Calculated properties

VAg2KO4 (100) surface (space group I-42m, tetragonal), 5.8 Å thick by HSE06 => conduction band minimum below the vacuum level 3.35 eV
BiCaBaBr (10-11) surface (space group R-3m, rhombohedral), 9.0 Å thick by r²SCAN => conduction band minimum below the vacuum level 1.86 eV
gallium diiodide (100) surface (space group C2, monoclinic), 20.6 Å thick by HSE06 => conduction band minimum below the vacuum level 3.58 eV
Sr3SSe2 (010) surface (space group Immm, orthorhombic), 9.2 Å thick by r²SCAN => conduction band minimum below the vacuum level 1.86 eV
AlNaP2Se6, arsenic substitutional on phosphorus in a sheet, x_As = 12.5% by HSE06 => conduction band minimum below the vacuum level 3.77 eV
BiTeS (110) surface (space group C2/m, monoclinic), 4.1 Å thick by optPBE-vdW => conduction band minimum below the vacuum level 4.19 eV
PbB2O3F2 (space group P31m, trigonal), 2D sheet, 1-layer by HSEsol (remark: doubtful) => conduction band minimum below the vacuum level 6.99 eV
Ba2Se3 (010) surface (space group P-1, triclinic), 19.6 Å thick by HSE06 => conduction band minimum below the vacuum level 1.64 eV
potassium tribromide (10-10) surface (space group R-3m, rhombohedral), 10.7 Å thick by PBEsol => conduction band minimum below the vacuum level 4.19 eV
CuLa3O6 (110) surface (space group P2/m, monoclinic), 6.3 Å thick by r²SCAN => conduction band minimum below the vacuum level 4.02 eV
InAl4N5 (space group I-4), (100) surface, 7.1 Å film by HSE06 => conduction band minimum below the vacuum level 4.86 eV
HgPb2S3 (100) surface (space group C2/m, monoclinic), 12.0 Å thick by r²SCAN => conduction band minimum below the vacuum level 3.35 eV
WSrBa2O6 (010) surface (space group C2/m, monoclinic), 6.0 Å thick by rMS-RPBEl => conduction band minimum below the vacuum level 1.57 eV
Zr6PS9Te2, 2D sheet, long dopant–dopant distance by AM05 => conduction band minimum below the vacuum level 4.88 eV
potassium peroxide (110) surface (space group Cmce, orthorhombic), 7.2 Å thick by HSE06 => conduction band minimum below the vacuum level 0.76 eV
potassium tantalate (010) surface (space group C2/c, monoclinic), 10.6 Å thick by r²SCAN => conduction band minimum below the vacuum level 2.52 eV